Computed values

TASK predicts that tetragonal Ba5Sb2OTe [P4/mmm] has a hole mass (harmonic mean over directions) of 0.369 m_e.

r²SCAN gives cubic InCo2Ta [Fm-3m] (remark: without LO-TO splitting) a highest zone-center phonon frequency of 217 cm⁻¹.